formula; symmetry; theory; result
ZnTaHf2; #123; r²SCAN; "interband ε2 (3 eV) 14; interband ε2 (5 eV) 10"
ordered Mg0.2Zn0.8Pt; #123; r²SCAN; "interband ε2 (0.5 eV) 56; interband ε2 (0.75 eV) 20; interband ε2 (1 eV) 15; interband ε2 (1.25 eV) 15; interband ε2 (1.5 eV) 17; interband ε2 (2 eV) 14"
AlBa2Ge3; #69; r²SCAN; "interband ε2 (0.5 eV) 43; interband ε2 (0.75 eV) 29; interband ε2 (1 eV) 22; interband ε2 (1.25 eV) 14; interband ε2 (1.5 eV) 11; interband ε2 (2 eV) 9.9"
MgCu6Al8; R-3; r²SCAN; "interband ε2 (3 eV) 29; interband ε2 (5 eV) 4.6"
AgPd2Si4; #166; r²SCAN; "interband ε2 (0.5 eV) 35; interband ε2 (0.75 eV) 24; interband ε2 (1 eV) 21; interband ε2 (1.25 eV) 23; interband ε2 (1.5 eV) 23; interband ε2 (2 eV) 16"
Sn2MgSb2; #36; r2SCAN+rVV10; "interband ε2 (0.5 eV) 43; interband ε2 (0.75 eV) 79; interband ε2 (1 eV) 69; interband ε2 (1.25 eV) 54; interband ε2 (1.5 eV) 40; interband ε2 (2 eV) 35"
RuNb4Ta3; #123; r²SCAN; "interband ε2 (3 eV) 18; interband ε2 (5 eV) 17"
AuPd4Mo; #47; r²SCAN; "interband ε2 (3 eV) 17; interband ε2 (5 eV) 5.6"